{"formula": "orthorhombic Ti-W-Ir compound Ti6WIr5", "sg": "Cmmm", "case": "(010)-oriented surface, 12.9 Å thick", "xc": "r2SCAN meta-GGA", "N(E) within ~0.2 eV of EF [states/eV per atom]": 0.580}
{"formula": "tetragonal strontium bismuth sulfide (Sr3BiS4)", "sg": "I4/mmm", "case": "(100)-oriented surface, 6.0 Å thick", "xc": "r²SCAN+SOC", "N(E) within ~0.2 eV of EF [states/eV per atom]": 0.164}
{"formula": "tetragonal Y-Cu-Al compound Y3Cu2Al", "sg": "P4/mmm", "xc": "r²SCAN+D3(BJ)-ATM", "N(E) within ~0.2 eV of EF [states/eV per atom]": 0.565}
{"formula": "hexagonal Ti4C2SbP", "sg": "P-6m2", "case": "(11-20)-oriented surface, 7.9 Å thick", "xc": "MVS", "N(E) within ~0.2 eV of EF [states/eV per atom]": 0.418}
{"formula": "orthorhombic Ag-Sn compound Ag3Sn", "sg": "Imm2", "case": "(100)-oriented surface, 7.8 Å thick", "xc": "GGA-PBEsol", "N(E) within ~0.2 eV of EF [states/eV per atom]": 0.358}
{"formula": "orthorhombic titanium telluride (Ti5Te)", "sg": "Cmmm", "case": "(100)-oriented surface, 8.1 Å thick", "xc": "GGA-PBEsol", "N(E) within ~0.2 eV of EF [states/eV per atom]": 1.558}
{"formula": "tetragonal lanthanum copper cobalt phosphide (LaCuCoP2)", "sg": "I-4m2", "xc": "r2SCAN meta-GGA", "remark": "doubtful: it relaxed to a cell whose proportions differ from the given one's by over 8%", "N(E) within ~0.2 eV of EF [states/eV per atom]": 0.664}
{"formula": "tetragonal Ta-W-Al compound Ta2WAl", "sg": "P4/mmm", "case": "(110)-oriented surface, 4.7 Å thick", "xc": "r²SCAN+SOC", "N(E) within ~0.2 eV of EF [states/eV per atom]": 0.868}
{"formula": "tetragonal Sr-La-Ag compound SrLa2Ag", "sg": "P4mm", "case": "(110)-oriented surface, 10.6 Å thick", "xc": "HSE03", "N(E) within ~0.2 eV of EF [states/eV per atom]": 0.999}
{"formula": "orthorhombic tantalum nickel germanide (TaNiGe)", "sg": "Pnma", "case": "(100)-oriented surface, 12.4 Å thick", "xc": "GGA-PBEsol", "N(E) within ~0.2 eV of EF [states/eV per atom]": 0.836}
{"formula": "BaPdSiGe2", "sg": "I4mm", "case": "(100) surface, 9.0 Å film", "xc": "DFT-LDA", "N(E) within ~0.2 eV of EF [states/eV per atom]": 0.439}
{"formula": "La3Co2Ni4", "sg": "C2/m", "case": "(010) surface, 5.9 Å film", "xc": "HSE06 hybrid DFT", "N(E) within ~0.2 eV of EF [states/eV per atom]": 0.312, "spin polarization near the Fermi level [%]": -15.00, "maximum site-projected spin moment [μ_B]": 1.985}